Zr8Zn3CdO2 (P1) by r2SCAN => density 7.043 g/cm³, mean distance to the nearest neighbour 2.359 Å, lattice constant a 5.906 Å, lattice constant b 6.756 Å, lattice constant c 6.896 Å, mean distance from Zn to its nearest neighbour 2.535 Å
2H-cuprous aluminate, In(Al), substitution level 1/18 by PBEsol => substitution energy 4.90 eV